MoTiTe<sub>4</sub> in P4/mmm, tetragonal, +1.5% isotropic strain within the (001) plane; hybrid DFT (HSE06); net magnetization 0.54 μB per atom
CoAgNi in P3m1, -0.75% uniaxial strain along [0001]; rev-vdW-DF2 (remark: doubtful); net magnetization 0.00 μB per atom
CsGaRe2O6 in P4/mmm, +3.38% shear strain between [100] and [001]; DFT-PBEsol (remark: doubtful: the run may have ended in a false, metastable or unconverged electronic or spin state); net magnetization 0.01 μB per atom
EuCrSi<sub>3</sub> in P6<sub>3</sub>mc, hexagonal; PBE+U; net magnetization 0.00 μB per atom
cobalt in I-43m, cubic; DFT (LDA); net magnetization 1.56 μB per atom [experimental value: Co (hexagonal, P63/mmc): saturation moment per atom 1.715 μB (near 0 K)]
Li6TiMn2F18 in P-3m1; PBE+U; net magnetization 0.22 μB per atom
CoPdCu in P-3m1, trigonal, +0.75% isotropic strain within the (0001) plane; DFT-PBEsol; net magnetization 0.66 μB per atom
VAu<sub>4</sub> in I4/m, tetragonal, +2.4% isotropic strain within the (110) plane; DFT-PBEsol; net magnetization 0.39 μB per atom [experimental value: unstrained VAu4 (Ni4Mo type, I4/m): saturation moment per atom 0.184 μB]
MnFeNi<sub>6</sub> in P4/mmm, tetragonal, uniaxial [001] strain of +2%; DFT (LDA); net magnetization 1.14 μB per atom
cobalt aluminide in R-3m, rhombohedral; LDA (VWN); net magnetization 0.18 μB per atom
LiYVO<sub>4</sub> in P4/nmm, tetragonal; PBE+U; net magnetization 0.00 μB per atom
Gd<sub>6</sub>Ti<sub>2</sub>B<sub>5</sub> in R-3m, rhombohedral; PBE+U; net magnetization 3.58 μB per atom
VAg<sub>3</sub> in Pm-3m, cubic, +1% [111] uniaxial strain, lateral dimensions fixed; DFT-PBE; net magnetization 0.90 μB per atom
NiCuAl in F-43m, cubic, keeping the PtCuAl lattice; DFT-PBEsol; net magnetization 0.00 μB per atom
VO2 in P42/mnm, on the lattice of SnO2; DFT (LDA); net magnetization 0.33 μB per atom
cobalt monogermanide in R-3m, rhombohedral, +1% isotropic strain within the (11-20) plane; LDA (VWN); net magnetization 0.00 μB per atom